* NiVAs₂ in Pmn2₁: WC magnetization M 0.21 Bohr magnetons per atom
* Mn3AgZn2 in Cmmm: PBE magnetization M 1.63 Bohr magnetons per atom
* TiLaO₃ in R3̄: PBEsol magnetization M 0.20 Bohr magnetons per atom; vs experiment: TiLaO3 (phase not stated): saturation moment per atom = 0.0014 μB (polycrystal, 4.2 K, weak ferromagnet, approximate value)
* TiCo2Al in P4/mmm, -4.5% uniaxial strain along [001]: RPBE magnetization M 0.24 Bohr magnetons per atom; vs experiment: unstrained TiCo2Al (Heusler): saturation moment per atom = 0.185 μB